DFT results

L12 PtCu3 was studied in PBEsol (remark: without LO-TO splitting), where its maximum zone-center phonon frequency (no LO-TO splitting) equals 240 1/cm.